Calculated properties

When tetragonal Ru3OsGa4Al4 in P4mm (gap: HSE06, wavelength: 365, period: 100, width: 30, height: 120) is calculated with Meep, on r²SCAN, the wire-grid extinction ratio at 365 nm is 44.0 dB and the wire-grid transmittance at 365 nm is 65 %.
When rhombohedral LiIn2GeSb in R3m is calculated with Meep, on r²SCAN+rVV10, the wire-grid extinction ratio at 365 nm is 47.8 dB and the wire-grid transmittance at 365 nm is 60 %.